Computed values

r²SCAN with HSE06 band edges predicts that Ga on Be's site in SrBe3O4 (space group P-62c) (site 4f at 1/3 2/3 0.57) has a ZPL (h⁺ capture at q = -1) of 4.18 eV, an E_rel (h⁺ capture at q = -1) of 2.14 eV, a mean phonon energy Eph for capture of a hole by the -1 charge state of 44 meV, a lower bound on the HR factor for hole capture at charge -1 of 48.1, a classical hole capture barrier (q = -1) of 0.49 eV and a vertical emission energy for radiative hole capture by the -1 state of 2.05 eV.